Simulation summary

Crystal  Method  Remark  Result
Pnma CaSnO3(001) on F-43m GaAs(110)  r²SCAN+rVV10 with HSE06 band edges  -  valence offset (film less substrate) -3.69 eV; conduction offset (film less substrate) -0.786 eV
Cmcm CrB(010) on I4/mmm Sr3Ti2O7(001)  r²SCAN+rVV10  this method failed a lab check: work of separation  work of separation 1.08 J/m²